* Li₈S₃O (Pm3̄m): optB88-vdW (remark: doubtful: the cell and its end members may not have kept one structure) energy of mixing from Li2S and Li2O in the Fm-3m structure 77.92 meV/atom